DFT results

crystal  symmetry  case  method  result  measured
BrCl₅Ir₂  Cm  -  r2SCAN  average volume per atom 24 Å³ per atom  -
As16S17  P1  -  HSE06, with r2SCAN's spin-orbit correction  theoretical bandgap of the photodiode absorber 2.53 eV  -
La5AsTe4  I4/mmm  -  r2SCAN  ΔEf -1.8 eV atom⁻¹  -
Sr5Cr5O14  R-3m  -  r2SCAN+U  magnetic moment per atom 0.0 Bohr magnetons per atom  -
Ba₂Ga₃Sn intermetallic  P3m1  spin-orbit: if heavy  the Boltzmann equation for a metal (on r2SCAN's electron-phonon coupling, with PBEsol's spin-orbit correction)  resistivity due to phonon scattering at 300 K, calculated with the r2SCAN functional and any correction for spin-orbit interaction 101.95 μΩ·cm; minimum eigenvalue of the electron-phonon resistivity tensor ρe-ph at 300 K 69.98 μΩ·cm; ρ_max/ρ_min over crystal directions 16.87; electron mean free path λ at 300 K (r2SCAN, with any SOC correction) 5.2 nm; Drude momentum relaxation time of electrons at 300 K in r2SCAN, with any spin-orbit coupling correction included 10.3 fs; electrical resistivity of a square nanowire 8 nm wide at 300 K (r2SCAN, with any SOC correction) 97.7 μΩ·cm  -
scandium bismuth telluride (Sc₂BiTe)  Pbcm  -  r2SCAN+rVV10, with independent particles  film extinction coefficient at 365 nm 1.75; film n at 365 nm 2.84  -
AsHgI₆Rb₂  Fm3̄m  -  G₀W₀@r2SCAN  reduction in band dispersion at EF by G₀W₀ corrections to r²SCAN -5 %; G0W0 occupied bandwidth (r2SCAN starting point) 6.14 eV; G_0W_0(r²SCAN) QP spectral weight Z at the Fermi energy 0.698  -
pyrophanite (MnO₃Ti)  -  -  r2SCAN+U  crystal density 4.59 g/cm3; energy relative to the most stable decomposition products -32 meV atom⁻¹  density 4.54 g/cm³ (pyrophanite, specific gravity of mineral)